DFT results

Q: What does HSE06 on r²SCAN geometries give for an In atom (bonded to 5 O; 2.95 Å from the defect) at an O vacancy holding two H (charge 0; as one H on metal and a hydroxyl; the missing O was bonded to 3 In; nearest metals In at 2.0 Å, In at 2.1 Å, In at 2.3 Å, Zn at 3.0 Å and Zn at 3.2 Å) in amorphous InGaZnO4 (remark: such values missed their lab check, which had only other elements; a learned potential made the glass; it may ionize in a larger cell; includes a lasting rearrangement of the glass)?
A: The ¹¹⁵In NQCC (C_Q) is -276 MHz.